Simulation summary

| crystal | symmetry | method | calculated VBM–CBM gap [eV] |
|---|---|---|---|
| CuMg2Pd6 | P42/mnm | r²SCAN | 0.00 |